* aqueous reaction H7FO6Si5 (SMILES F[Si]12O[SiH2]O[SiH](O[SiH2]O1)O[SiH2]O2) + H3PO4 → H10FO10PSi5 (SMILES O=P(O)(O)O[Si]1(F)O[SiH2]O[SiH](O[SiH2]O)O[SiH2]O1), 1 molar in pure water, molecules treated as undissociated, explicit solvent omitted: ωB97M-V/C-PCM//B3LYP-D4 (remark: checked against only a few measurements) ΔG_rxn at 25 °C 20.0 kJ/mol
* clean Ir(111), Cl atom (bonded to Ge) of intact adsorbed GeCl4, adsorption density 0.98 nm⁻²: r2SCAN ΔSCF on r2SCAN+rVV10 geometries (remark: its lab check passed, but had no case like this; partly dissociated, with a bond stretched by over 18%; at best metastable, as a reacted form is lower; a charge-transfer final state, so the main line may lie higher) Cl 2p3/2 core-level binding energy (CLBE, Fermi-level reference, aligned to one measured peak) 198.14 eV